DFT results

When the (110) facet of B1 CsCl (7.3 Å film) is calculated with MS2, the electron affinity (EA) is 0.98 eV.
We ran PBE on the (110) surface of Co (Fm-3m) (7.5 Å film) and found that its average distance from each atom to its closest neighbor is 2.375 Å, its vertical distance between the film's topmost and bottommost nuclei is 5.957 Å and its separation of the closest pair of atoms is 2.362 Å.
When a neutral carbon vacancy in TiHfCN (R3m, #160) (28-atom cell, from the pure elements) is calculated with r2SCAN, the ΔEf is 1.84 eV.
When the (11-20) facet of CdZnNBr (R3m, #160) (3.5 Å film) is calculated with PBE, the surface energy γ is 0.25 J m-2.
We ran Stillinger-Weber (force field) on Hg8Se3STe4 (P3m1, #156) and found that its stiffness matrix element C44 is 14.99 GPa, its maximum zone-centre phonon frequency ω_max of the modelled cell is 318.2 1/cm and its ΔE_mix vs. P3m1 Hg2SeTe and P3m1 Hg2STe is -0.057 meV atom⁻¹.
When the (001) facet of orthorhombic SrCuO2 (6.0 Å film) is calculated with PBE, the work function Φ is 3.38 eV.
When a neutral Cu interstitial in 2H-WS2 (P63/mmc) (24-atom cell, W-rich) is calculated with MACE-MPA-0 (machine-learned potential) (remark: doubtful: it includes the strain energy of another functional's geometry), the ΔEf is 0.92 eV.
We ran PBE on a neutral copper-on-aluminum antisite (next to 5 Al, 3 Cu, 2 Mo and 2 Ta) in TaMo2Cu2Al6 (Cm, #8) (33-atom cell) and found that its mean radial shift ⟨Δr⟩ of the defect's first neighbours (negative if inward) is -0.020 Å and its maximum change in position of a host atom is 0.201 Å.